First-principles data

Ga₂NAs [P4̄m2, tetragonal], shear strain of +1.5% between the [110] and [001] directions
functional: PET-OMat-S (machine-learned potential)
strain energy per atom: 0.778 meV/atom
τ_shear: 0.958 GPa

L12 NbRh₃, +3% (110) biaxial strain, out-of-plane dimension fixed
functional: PBEsol
softest optical mode frequency at q = 0 (negative if unstable): 107.2 cm⁻¹

PbGe₁₃ [I4̄m2, tetragonal]
functional: PET-OMat-S (machine-learned potential)
incompressibility: 52 GPa

Cd2HgZnS4 [P-4m2]
functional: PBEsol
remark: doubtful
ε(0): 13.3

Pb₃GeTe₈ [P422, tetragonal]
functional: r²SCAN
remark: doubtful: the cell and its end members may not have kept one structure
energy of mixing ΔE_mix (reference states: PbTe₂ and GeTe₂, both in space group I4/mcm): 8.060 meV/atom

Li₂SiS₃ [Cc, monoclinic]
functional: TASK
calculated smallest valence-to-conduction band gap at the same k-point: 4.715 eV

ordered SnWS₁.₅Se₂.₅ [Pm, monoclinic]
functional: r2SCAN+rVV10
mean atomic volume: 22.8 Å³/atom

ordered Mg₀.₇₅Zn₀.₂₅O [P4/nmm, tetragonal], -1.5% equibiaxial strain in (001)
functional: PBEsol
softest optical mode frequency at q = 0 (negative if unstable): 91.31 cm⁻¹
average κ_L at 300 K: 20.61 W m-1 K-1
in-plane (⊥ c) lattice thermal conductivity at 300 K: 23.85 W m-1 K-1
κ_L along the c axis at 300 K: 14.12 W m-1 K-1
average κ_L at 300 K (isotopically pure): 21.57 W m-1 K-1